Simulation summary

compound & symmetry & method & ΔE$_f$ [eV per atom] \\
\hline
orthorhombic Sc$_3$VO$_6$ & No. 73 & r2SCAN+U & -3.58 \\
Mg2SeS & R-3m & r2SCAN+rVV10 & -1.57 \\
hexagonal ScTi & No. 187 & DFT-r2SCAN & 0.12 \\
CuFeO3 & Pnma & r2SCAN+U & -1.03 \\